{"compound": "corundum-type titanium(III) oxide(0001) surface", "space_group": "R3̄c", "system": "d_slab = 9.3 Å", "method": "WC", "electronic DOS in a window of about ±0.2 eV centered on the Fermi energy [states/eV per atom]": 1.014}
{"compound": "rhombohedral TiTa₃C₃(112̄0) surface", "space_group": "R3m", "system": "d_slab = 7.7 Å", "method": "r2SCAN+SOC", "electronic DOS in a window of about ±0.2 eV centered on the Fermi energy [states/eV per atom]": 0.518}